Simulation summary

elementary step cyclo[C(CH3)(SiCl3)CHCHCHCH]* → MeCp* + SiCl3* on ScSi(010) with mixed Sc/Si termination (cell axes ordered c < a < b) by harmonic transition-state theory on optB88-vdW//rev-vdW-DF2 (remark: the same calculation in rev-vdW-DF2 missed its lab check on barriers; the path may rise further; the barrier may be far too high, as the path may not begin at the reactant's lowest pose; only an estimate, as no saddle converged) -> log10 k_fwd (s⁻¹) at 200 °C 10.4, log10 k_fwd (s⁻¹) at 300 °C 10.9, log10 k_fwd (s⁻¹) at 400 °C 11.2, log10 of the reverse rate constant in s⁻¹ at 300 °C, per site at unit coverages -16.7, log10 of the reaction probability per gas-surface collision at 300 °C 0.0
ZrSSe/SnS2 heterobilayer (ZrSSe on top, ordered Se-Zr-S from the bottom) under interlayer sliding from AbC AcB to AbC BaC stacking, sites lettered from the bottom, anions in capitals, strained to a common lattice by optB86b-vdW (remark: not checked against measurements) -> lattice parameter 3.688 Å, electrostatic potential step change (top − bottom, in vacuum) -154.9 mV, switchable P_2D (half the absolute change in vertical dipole per area) 0.686 pC/m
a-Ga2O3, Ga atom (bonded to 5 O; 3.57 Å from the defect) at an O vacancy (charge +2; the missing O was bonded to 3 Ga; nearest metals Ga at 1.6 Å, Ga at 2.5 Å, Ga at 2.7 Å, Ga at 3.2 Å and Ga at 3.3 Å) by HSE06 on r2SCAN geometries (remark: such values missed their lab check; a learned potential made the glass) -> NQCC C_Q for Ga-71 25.1 MHz
amorphous In-Ga-Zn oxide (In:Ga:Zn = 1:3:6), O atom (of a hydroxyl; neighbours Zn at 2.01 Å (which has 4 O), Zn at 2.01 Å (4 O), Ga at 2.03 Å (5 O); H at 0.997 Å; 1.0 Å from the defect) at interstitial H (charge +1; as a hydroxyl; nearest metals Zn at 2.3 Å, Zn at 2.4 Å, Ga at 2.5 Å, Zn at 2.6 Å and Ga at 2.7 Å), 1 eV broadening, energy scale calibrated to ZnO's measured peak by LAK with a full core hole on r2SCAN geometries (remark: such values missed their lab check; a learned potential made the glass) -> rising-edge energy at 0.25 Mb in the O K-edge absorption spectrum 533.92 eV, centre of gravity of the oxygen K-edge X-ray absorption spectrum over 528–548 eV 539.89 eV, 1st peak energy in O K-XANES (of 2 peaks) 536.9 eV, position of the 2nd of 2 oxygen K-edge absorption peaks 539.4 eV
gaseous CHF2CF2CH2F, name: 1,1,2,2,3-pentafluoropropane by G0W0@ωB97X-D3(BJ)//ωB97X-D3(BJ) (remark: not checked against measurements) -> ionisation energy of occupied level 11, counted from the highest, degenerate levels grouped 20.1 eV, ionisation energy of occupied level 12, counted from the highest, degenerate levels grouped 20.4 eV, ionisation energy of occupied level 13, counted from the highest, degenerate levels grouped 22.2 eV, ionisation energy of occupied level 14, counted from the highest, degenerate levels grouped 24.5 eV, ionisation energy of occupied level 15, counted from the highest, degenerate levels grouped 26.5 eV, ionisation energy of occupied level 16, counted from the highest, degenerate levels grouped 38.4 eV
homogeneous gas-phase silylation step WOCl4 + Si2Cl6 → WO(SiCl3)Cl3 + SiCl4 by PBE0-D3(BJ)//ωB97X-D3(BJ) (remark: not checked against measurements) -> ΔH‡(298 K) relative to separated reactants on the singlet surface 188.6 kJ/mol
polar Pca2₁ phase of Hf0.5Zr0.5O2 doped with C on 3.12% of anion sites and compensated by vacancies on 3.12% of O sites, stress-free, one quasi-random Hf16Zr16C2O60 cell, single domain, axis 1 the long one and 3 along the polarization as counted from fluorite by r2SCAN+rVV10 (remark: not checked against measurements) -> C44 77 GPa, C55 78 GPa, C66 110 GPa
the reaction ZrF4* + Al* → ZrF3* + AlF* on Al-terminated D023-ZrAl3(110) by optB88-vdW//rev-vdW-DF2 (remark: this method puts whole depositions too far uphill) -> reaction energy with each species adsorbed separately 1.03 eV
tetragonal rutile SnO2, Sn-site Tc (TcSn), net spin 2 μB at charge +1 and 3 μB at charge 0 by HSE06 -> (1+/0) thermodynamic transition level above the valence band edge 1.51 eV, (1+/0) thermodynamic transition level below the conduction band edge 1.35 eV
BH3 adsorbed on Pt(111) by detailed balance with unit sticking on r2SCAN+rVV10//rev-vdW-DF2 (remark: the same calculation in rev-vdW-DF2 missed its lab check on binding energies) -> log₁₀ of the desorption rate coefficient in s⁻¹ at 200 °C -13.8, log₁₀ of the desorption rate coefficient in s⁻¹ at 300 °C -8.5, log₁₀ of the desorption rate coefficient in s⁻¹ at 400 °C -4.8
interstitial oxygen just below the Al/Ru-terminated (110) surface of RuAl, 1.3 O atoms/nm², most stable site up to 2.15 Å deep by RPBE on rescaled rev-vdW-DF2 geometries (remark: the same calculation in rev-vdW-DF2 missed its lab check on pure metals) -> absorption energy (O referenced to gas-phase H2O − H2, negative = exothermic) 1.93 eV, relative energy vs. surface O 2.33 eV
gaseous SnH3(NMe2), name: (dimethylamido)trihydridotin by G0W0@ωB97X-D3(BJ)//ωB97X-D3(BJ) (remark: not checked against measurements) -> ionisation energy of occupied level 8, counted from the highest, degenerate levels grouped 15.2 eV, ionisation energy of occupied level 9, counted from the highest, degenerate levels grouped 15.4 eV, ionisation energy of occupied level 10, counted from the highest, degenerate levels grouped 17.3 eV, ionisation energy of occupied level 11, counted from the highest, degenerate levels grouped 20.1 eV, ionisation energy of occupied level 12, counted from the highest, degenerate levels grouped 22.8 eV, ionisation energy of occupied level 13, counted from the highest, degenerate levels grouped 27.3 eV
CHCNH adsorbed on Al/Cu-terminated θ-CuAl2(101) by RPBE//rev-vdW-DF2 (remark: the same calculation in rev-vdW-DF2 missed its lab check) -> formation energy (gas-phase references: CH4, NH3, H2) 4.10 eV
O-site vacancy in amorphous quaternary Al–Sn–Zn–O, Al:Sn:Zn = 1:2:4, mean over sites by DD-PBE0 (remark: a learned potential made the glass; not checked against measurements) -> lowest vacancy hopping barrier for a single hop in the +2 charge state 0.68 eV
InGaZnO4 (amorphous), reaction In-O + H2 → In-H + H-O of one molecule with one In-O bond, at one 2.09 Å bond picked for a low transition state, with the attacked In bonded to 5 O, and the leaving O to 1 Zn and 2 In at angles of 93° and 132° to the bond by PBE0-D3(BJ) on r2SCAN+rVV10 geometries (remark: the same calculation in r2SCAN+rVV10 missed its lab check on reaction energies; a learned potential made the glass; other bonds change too; the search is unsure in glasses with a metal; reducing the cations instead may be far more favourable; includes a lasting rearrangement of the glass) -> Δ_rE relative to the infinitely separated molecule and glass, negative if exoergic 0.04 eV
amorphous ternary oxide containing indium and gallium in a mole ratio of 2 to 1, O atom (bonded to 3 In and 1 Ga; 3.23 Å from the defect) at an O vacancy holding one H (charge +1; as H on metal; the missing O was bonded to 2 In and 2 Ga; nearest metals Ga at 1.8 Å, In at 2.2 Å, Ga at 2.3 Å, In at 2.4 Å and Ga at 3.4 Å) by r2SCAN (remark: not checked against measurements; a learned potential made the glass; the structure isn't a minimum in HSE06; without the cell's charged background, about 0.2 eV higher per unit of positive charge; with the core hole its sign may differ) -> ΔE_B(O 1s, initial state) with respect to the pristine-film O average 0.18 eV, initial-state O 1s core-level binding energy shift relative to the same atom in the defect-free structure 0.10 eV